First-principles data

ordered Rb$_{0.5}$K$_{0.5}$MnBr$_3$ [C2/c] by r2SCAN+U+rVV10 shifted to the HSE06 gap => refractive index n for 589 nm light polarised at 13° to the c axis 1.73, refractive index at 589 nm for light polarized along b 1.74, index of refraction at 28° to the a-axis for a wavelength of 589 nm 1.75
Rb$_4$AgAuBi$_2$ [C2/m] by r2SCAN shifted to the HSE06 gap with spin–orbit coupling => refractive index at 589 nm for light polarized along b 2.74, refractive index n for 589 nm light polarised at 11° to the c axis 3.89, index of refraction at 11° to the a-axis for a wavelength of 589 nm 4.64
BaSeO$_3$ (barium selenite) [Pnma] by r2SCAN shifted to the HSE06 gap => refractive index along the a axis at 589 nm 1.81, refractive index at 589 nm for light polarized along b 1.88, c-axis refractive index at 589 nm 1.86
BaSr$_2$PbF$_8$ [I4/mmm] by r2SCAN shifted to the HSE06 gap with spin–orbit coupling => ordinary refractive index at 589 nm 1.59, c-axis refractive index at 589 nm 1.60